Calculated properties

GGA-PBEsol predicts that the point defect V(Ta)× in K₄Ta₃BiO₁₂ (space group Im3̄m, cubic) (40-atom cell, from the pure elements) has a formation energy of 18.1 eV.

EAM (force field) predicts that a Pd₃Au₃Cu₂(100) slab (space group Immm, orthorhombic) (5.9 Å film) has a surface energy of 1.4 J/m2.

HISS predicts that the (010) surface of Rb2HOBr (space group P21/m) (4.4 Å film) has a calculated band gap of 5.2 eV.

PET-MAD-S 1.6 (machine-learned potential) gives the point defect Cᵢ× in Ti₃AuH₃ (space group Pm3̄n, cubic) (28-atom cell, from the pure elements) a formation energy of 1.3 eV.